Within DFT-PBEsol, Bi substituting for Te (site 4 of 4) in Ge7S2SeTe4 (Cm) (1 in 12) (remark: doubtful: the cells may differ in a second way, such as a distortion that only some of them made, so their differences needn't come from the stated change) is found to have a cell length a of 6.928 angstrom, a lattice parameter b of 4.017 angstrom, a lattice parameter c of 23.69 angstrom and a lattice volume change on a per-atom basis of -0.790 %. A slab model of the (100) surface of Tl2HSBr (slab thickness of about 12 Å, indexed in the ordered cell, Tl atoms nearest the surface replaced with K) was studied in DFT-r2SCAN, where its theoretical band-gap energy equals 2.43 eV. Experiment gives HfO2 (phase not stated) an electron affinity of 2.5 eV. monoclinic HfO2(110) surface (P2_1/c) (film thickness 7.2 Å) was studied in HSE12, where its CBM depth below vacuum equals 1.52 eV. tetragonal ordered MgIn0.8Al0.2 (P4/mmm) was studied in DFT-HSE06 (remark: doubtful: it includes the strain energy of another functional's geometry), where its heat of formation equals -0.09 eV per atom. Within DFT-HSE06, a neutral Ga interstitial in Ca2Ir4Ga3Sn (P-4m2) (30-atom cell, from the pure elements) (remark: doubtful: it includes the strain energy of another functional's geometry) is found to have a defect formation energy of 0.59 eV. rhombohedral Ru2Ni3Cu2(11-20) surface (R-3m) (film thickness 3.9 Å) was studied in PBEsol+DMFT, where its theoretical band-gap energy equals 0.00 eV. Within DFT-r2SCAN, trigonal Ca2Pt6Si3 (P31m) is found to have a cell length a of 7.306 angstrom and a lattice parameter c of 4.175 angstrom. Within DFT-r2SCAN, monoclinic Rh8Pt3 (C2/m) is found to have a density of states within about 0.4 eV of the Fermi energy of 1.465 states/eV per atom.